First-principles data

formula, symmetry, method, lowest optical phonon at the zone centre (negative if imaginary) [cm⁻¹]
Mo2Mn3Si, "R-3m, rhombohedral", DFT-r2SCAN, 141.3